* monoclinic Ga2O3, C–Li defect pair (C_O–Li_Ga), charge +1, spin 1/2, on the Ga site with 6 O at a mean 2.00 Å and the O site with 4 Ga at a mean 2.01 Å, about Cs symmetry, nucleus: O with 4 Ga at 1.85 to 2.09 Å, 3.87 Å from the atom with the most spin, mean of 2 alike: hybrid DFT (HSE06) (remark: this charge is never the stable one) ¹⁷O Fermi contact term -4.39 MHz, uniaxial hyperfine constant b of the oxygen-17 nucleus (A∥ = a + 2b) -0.97 MHz, nuclear quadrupole coupling constant of ¹⁷O -2.82 MHz, η 0.10, atomic spin population (Voronoi partitioning) 0.005 electrons, PAW-sphere s spin population of the atom 0.001 electrons
* alpha-Al2O3 in R-3c, F–La defect pair (F_O–La_Al), charge 0, spin 1/2, about C1 symmetry, nucleus: O with 4 Al at 1.87 to 2.01 Å, 1.9 Å from the atom with the most spin: PBEsol on HSE06 geometries (remark: this charge is never the stable one) ¹⁷O Fermi contact term -63.7 MHz, uniaxial hyperfine constant b of the oxygen-17 nucleus (A∥ = a + 2b) -4.46 MHz, nuclear quadrupole coupling constant of ¹⁷O 1.65 MHz, atomic spin population (Voronoi partitioning) 0.049 electrons
* bixbyite In2O3, Hf–vacancy defect pair (Hf_In–V_In), charge -1, spin 1/2, on the In site with 6 O at a mean 2.18 Å and the In site with 6 O at a mean 2.19 Å, about C1 symmetry, nucleus: O with 3 In at 2.16 to 2.30 Å, with the most spin: PBEsol on HSE06 geometries (remark: this charge is never the stable one) ¹⁷O Fermi contact term -20.6 MHz, uniaxial hyperfine constant b of the oxygen-17 nucleus (A∥ = a + 2b) -87.5 MHz, nuclear quadrupole coupling constant of ¹⁷O -8.04 MHz, atomic spin population (Voronoi partitioning) 0.611 electrons
* α-quartz SiO2 in P3221, C–K defect pair (C_O–K_i), charge +1, spin 1, about C1 symmetry, nucleus: O with 2 Si at 1.61 to 1.62 Å, 2.77 Å from the atom with the most spin: hybrid DFT (HSE06) ¹⁷O Fermi contact term -2.08 MHz, uniaxial hyperfine constant b of the oxygen-17 nucleus (A∥ = a + 2b) -2.53 MHz, nuclear quadrupole coupling constant of ¹⁷O -5.20 MHz, η 0.24, atomic spin population (Voronoi partitioning) 0.033 electrons, PAW-sphere s spin population of the atom 0.001 electrons
* tetragonal HfSiO4 in I41/amd, P–Ti defect pair (P_Si–Ti_Hf), charge -2, spin 1/2, about C1 symmetry, nucleus: O with 1 P at 1.56 Å and 1 Hf at 2.07 Å, 2.75 Å from the atom with the most spin: hybrid DFT (HSE06) ¹⁷O Fermi contact term -10.3 MHz, uniaxial hyperfine constant b of the oxygen-17 nucleus (A∥ = a + 2b) -2.30 MHz, nuclear quadrupole coupling constant of ¹⁷O -5.74 MHz, η 0.12, atomic spin population (Voronoi partitioning) 0.016 electrons, PAW-sphere s spin population of the atom 0.001 electrons
* ordered Hf0.5Zr0.5O2 in Pc, Si–W defect pair (Si_Hf–W_Hf), polar orthorhombic phase, Hf and Zr in alternate (001) planes, charge +1, spin 1/2, about C1 symmetry, nucleus: O with 1 W at 2.08 Å and 2 Zr at 2.11 to 2.17 Å, 2.08 Å from the atom with the most spin: hybrid DFT (HSE06) ¹⁷O Fermi contact term -1.06 MHz, uniaxial hyperfine constant b of the oxygen-17 nucleus (A∥ = a + 2b) -5.66 MHz, nuclear quadrupole coupling constant of ¹⁷O -1.75 MHz, η 0.88, atomic spin population (Voronoi partitioning) 0.039 electrons, atomic p spin population ρp (PAW sphere) 0.016 electrons
* monoclinic HfO2 in P21/c, Se replacing O, charge -1, spin 1/2, on the O site with 3 Hf at a mean 2.08 Å, about C1 symmetry, nucleus: O with 3 Hf at 2.03 to 2.18 Å, 2.18 Å from the atom with the most spin: r²SCAN on HSE06 geometries (remark: in a test radical the isotropic part was over 25% off the all-electron value) ¹⁷O Fermi contact term -6.51 MHz, uniaxial hyperfine constant b of the oxygen-17 nucleus (A∥ = a + 2b) -2.07 MHz
* monoclinic ZrO2, Zn replacing Zr, charge -1, spin 1/2, about C1 symmetry, nucleus: O with 3 Zr at 2.15 to 2.24 Å and 1 Zn at 2.34 Å, 2.61 Å from the atom with the most spin: PBEsol on HSE06 geometries (remark: this charge is never the stable one) ¹⁷O Fermi contact term -5.11 MHz, uniaxial hyperfine constant b of the oxygen-17 nucleus (A∥ = a + 2b) -8.45 MHz, nuclear quadrupole coupling constant of ¹⁷O -1.23 MHz, atomic spin population (Voronoi partitioning) 0.053 electrons